* Sc5Co4Pt in P4/mmm: r²SCAN absorption of a small sphere in water (400 to 700 nm) 13 μm²/μm³, absorption of a small sphere in water (700 to 1350 nm) 7.8 μm²/μm³
* CaNb3O12Sr4 in Im-3m: r²SCAN absorption of a small sphere in water (400 to 700 nm) 0.65 μm²/μm³, absorption of a small sphere in water (700 to 1350 nm) 2.6 μm²/μm³
* Fe2TaTi in P4/mmm: r²SCAN absorption of a small sphere in water (400 to 700 nm) 10 μm²/μm³, absorption of a small sphere in water (700 to 1350 nm) 4.4 μm²/μm³
* AsDyPd in Pnma: r²SCAN absorption of a small sphere in water (400 to 700 nm) 11 μm²/μm³, absorption of a small sphere in water (700 to 1350 nm) 2.8 μm²/μm³
* Hf3Cu2Zn9 in Immm: r²SCAN absorption of a small sphere in water (400 to 700 nm) 19 μm²/μm³, absorption of a small sphere in water (700 to 1350 nm) 5.3 μm²/μm³
* Cu2Sn7Sr3 in Cmmm: r²SCAN absorption of a small sphere in water (400 to 700 nm) 18 μm²/μm³, absorption of a small sphere in water (700 to 1350 nm) 4.3 μm²/μm³
* Cu6TiGeS8 in F-43m: r²SCAN absorption of a small sphere in water (400 to 700 nm) 14 μm²/μm³, absorption of a small sphere in water (700 to 1350 nm) 9.5 μm²/μm³
* Nb2Rh3Pd3 in Pmmm: r²SCAN absorption of a small sphere in water (400 to 700 nm) 6.6 μm²/μm³, absorption of a small sphere in water (700 to 1350 nm) 2.2 μm²/μm³
* Al12LaPd6 in R-3m: r²SCAN absorption of a small sphere in water (400 to 700 nm) 12 μm²/μm³, absorption of a small sphere in water (700 to 1350 nm) 4.4 μm²/μm³
* CsTl2Bi in Pmmn: r2SCAN+rVV10 absorption of a small sphere in water (400 to 700 nm) 11 μm²/μm³, absorption of a small sphere in water (700 to 1350 nm) 3.1 μm²/μm³
* Cr3CuTa2 in P6_3/mmc: r²SCAN absorption of a small sphere in water (400 to 700 nm) 10 μm²/μm³, absorption of a small sphere in water (700 to 1350 nm) 3.6 μm²/μm³
* MgPt6Sn in P4/mmm: r²SCAN absorption of a small sphere in water (400 to 700 nm) 11 μm²/μm³, absorption of a small sphere in water (700 to 1350 nm) 3.8 μm²/μm³
* Zn14GaAl in P4/mmm: r²SCAN absorption of a small sphere in water (400 to 700 nm) 7.3 μm²/μm³, absorption of a small sphere in water (700 to 1350 nm) 0.27 μm²/μm³
* Co3Ni in P-6m2: r²SCAN absorption of a small sphere in water (400 to 700 nm) 11 μm²/μm³, absorption of a small sphere in water (700 to 1350 nm) 3.8 μm²/μm³
* CuAu6Sn in P4/mmm: r²SCAN absorption of a small sphere in water (400 to 700 nm) 23 μm²/μm³, absorption of a small sphere in water (700 to 1350 nm) 2.9 μm²/μm³
* LaRhCuAl5 in Imm2: r²SCAN absorption of a small sphere in water (400 to 700 nm) 15 μm²/μm³, absorption of a small sphere in water (700 to 1350 nm) 5.3 μm²/μm³
* Ir4SrY in F-43m: r²SCAN absorption of a small sphere in water (400 to 700 nm) 13 μm²/μm³, absorption of a small sphere in water (700 to 1350 nm) 2.3 μm²/μm³
* Ba2BiGe2 in P4/mbm: r2SCAN+rVV10 absorption of a small sphere in water (400 to 700 nm) 18 μm²/μm³, absorption of a small sphere in water (700 to 1350 nm) 5.8 μm²/μm³
* Tm2Pt in Pnma: r²SCAN absorption of a small sphere in water (400 to 700 nm) 21 μm²/μm³, absorption of a small sphere in water (700 to 1350 nm) 7.8 μm²/μm³
* MgGa2 in Cmmm: r²SCAN absorption of a small sphere in water (400 to 700 nm) 4.7 μm²/μm³, absorption of a small sphere in water (700 to 1350 nm) 1.2 μm²/μm³
* AlAu3Zn in Cmcm: r²SCAN absorption of a small sphere in water (400 to 700 nm) 14 μm²/μm³, absorption of a small sphere in water (700 to 1350 nm) 2.4 μm²/μm³
* Al2Pd5U in I4/mmm: r²SCAN absorption of a small sphere in water (400 to 700 nm) 13 μm²/μm³, absorption of a small sphere in water (700 to 1350 nm) 6.0 μm²/μm³
* Al16Rh7Sc6 in Fm-3m: r²SCAN absorption of a small sphere in water (400 to 700 nm) 18 μm²/μm³, absorption of a small sphere in water (700 to 1350 nm) 6.7 μm²/μm³
* AgAl4Ga in P2_1/m: r²SCAN absorption of a small sphere in water (400 to 700 nm) 4.8 μm²/μm³, absorption of a small sphere in water (700 to 1350 nm) 1.1 μm²/μm³